DFT results

Task: estimate the DFT (PBEsol) result for Hf₀.₅Zr₀.₅O₂:La (Pca2₁, 12.5% cation-site substitution, 3.12% of O sites vacant for charge balance) (film constrained in plane to the (001) net of the polar phase, biaxially strained by -2%, own lowest-energy orientation, alloy modeled by one Hf₁₄Zr₁₄La₄O₆₂ SQS) (remark: not checked against measurements).
Answer: relative phase energy with the monoclinic film taken as zero -23.1 meV per formula unit

Q: What does DFT (PBEsol) give for antipolar orthorhombic (Pbca) HfO2 with Al on 6.25% of the cation sites and Ta on 6.25% of the cation sites (clamped to the polar phase's (001) plane at +2% biaxial strain, in its own lowest orientation, one quasi-random Hf28Al2Ta2O64 cell) (remark: not checked against measurements)?
A: The relative phase energy with the monoclinic film taken as zero is 94.8 meV per formula unit.

Task: estimate the r2SCAN meta-GGA result for Al,Nb co-doped antipolar orthorhombic Pbca HfO₂ with 6.25% Al and 6.25% Nb on the cation sites (film constrained in plane to the (001) net of the polar phase, biaxially strained by +2%, own lowest-energy orientation, alloy modeled by one Hf₂₈Al₂Nb₂O₆₄ SQS) (remark: not checked against measurements).
Answer: relative phase energy with the monoclinic film taken as zero 107.4 meV per formula unit

Task: estimate the DFT-LDA result for the antipolar Pbca phase of ZrO₂ with Al substituted on 12.5% of the cation sites and 3.12% of the O sites vacant for charge compensation (film constrained in plane to the (001) net of the polar phase, biaxially strained by +2%, own lowest-energy orientation, alloy modeled by one Zr₂₈Al₄O₆₂ SQS) (remark: not checked against measurements).
Answer: relative phase energy with the monoclinic film taken as zero 79.5 meV per formula unit

Task: estimate the DFT (PBEsol) result for tetragonal (P42/nmc) ZrO2 with La on 12.5% of the cation sites and compensating vacancies on 3.12% of the O sites (clamped to the polar phase's (111) plane at +2% biaxial strain, in its own lowest orientation, one quasi-random Zr28La4O62 cell) (remark: the same calculation in r2SCAN+rVV10 missed its lab check; the tetragonal cell is distorted, and is tetragonal only on average).
Answer: relative phase energy with the monoclinic film taken as zero -52.3 meV per formula unit

Task: estimate the DFT-LDA result for the antipolar Pbca phase of ZrO₂ with Ga substituted on 12.5% of the cation sites and 3.12% of the O sites vacant for charge compensation (film constrained in plane to the (001) net of the polar phase, biaxially strained by -2%, own lowest-energy orientation, alloy modeled by one Zr₂₈Ga₄O₆₂ SQS) (remark: not checked against measurements).
Answer: relative phase energy with the monoclinic film taken as zero 19.0 meV per formula unit